| Crystal | Symmetry | Case | observed | Functional | Remark | Result |
|---|---|---|---|---|---|---|
| monoclinic MgGeO$_3$ (magnesium metagermanate) | Cm, No. 8 | - | MgGeO3 (phase not stated): formation enthalpy -1208.3 kJ/mol (298 K) | MACE-MPA-0 (machine-learned potential) | - | enthalpy of formation -2.09 eV atom⁻¹ |
| ZnZrO3 | R3c | - | - | SevenNet-l3i5+D3(BJ) (machine-learned potential) | - | bulk modulus B$_0$ 158 GPa |
| trigonal Na$_2$SeO$_3$ (sodium selenite) | P321, No. 150 | neutral vacant sodium site (VNa) (site 1 of 3), 36-atom cell | - | vdW-DF-C09 | - | total spin magnetic moment of the cell 1 μB; largest local spin magnetic moment μ$_{spin}$ 0.053 μB |
| rhombohedral InAlGaScO$_6$ | R3, No. 146 | neutral aluminum antisite on the scandium site (AlSc), 40-atom cell | - | DFT (PBE) | - | computed max. energy gap near E$_F$ 3.122 eV; computed HOMO-LUMO gap 3.122 eV |
| trigonal ZnSiN$_2$ (zinc silicon nitride) | P3m1, No. 156 | neutral vacant zinc site (VZn), 36-atom cell | - | DFT (PBE) | - | average displacement of first-nearest-neighbor atoms away from the defect site 0.005 Å; maximum change in position of a host atom 0.089 Å |
| monoclinic CdZnMgO$_3$ | Cm, No. 8 | - | - | DFT (r2SCAN) | - | mass density 5.253 g/cm^3; nearest-neighbor distance averaged over all atoms 2.004 Å; cell length a 17.38 Å; lattice constant b 3.316 Å; unit-cell parameter c 5.805 Å; angle between the a and c axes of the conventional cell 109.0 degrees |
| Cu3Au-type Ni$_3$Pt | - | silver incorporated on the platinum sublattice (AgPt), 1 in 8 | - | PW91 | doubtful: it includes the strain energy of another functional's geometry | substitutional energy 1.18 eV |
| rhombohedral Al$_2$In$_3$As$_4$Sb | R3m, No. 160 | (11$\bar{2}$0)-oriented surface, 6.5 Å film | - | PET-OMat-S (machine-learned potential) | - | surface energy γ 0.47 J m⁻² |